{"formula": "bare cubic TaN(100), distorted", "case": "surface Ta atom (bonded to 5 N, and to F and Mo of the adsorbate; 0.2 Å below the adsorbate-free surface's top heavy atom) beside reacted MoF6 (split into F5Mo (on N and Ta) and F (on Ta)), coverage 0.65 per nm²", "xc": "RPBE ΔSCF on r2SCAN+rVV10 geometries", "remark": "its lab check passed, but had no case like this; the thin slab distorts; the surface is metastable, as it has a lower form; the slab is probably too thin, so it may be 0.4 eV off; its calibration, in a metal, may not carry over; other products may be lower", "EB(Ta 4f7/2) (EF = 0, calibrated to one experimental line) [eV]": 24.19}